{"formula": "underdense amorphous InGaZnO4 of density 5.53 g/cm³", "case": "O atom (bonded to 3 Ga at 1.84 to 1.95 Å), defect-free, quenched sample 1", "xc": "r2SCAN", "remark": "such values missed their lab check; a learned potential made the glass", "oxygen-17 quadrupolar coupling C_Q [MHz]": 6.10, "asymmetry ηQ of the quadrupole coupling tensor": 0.31}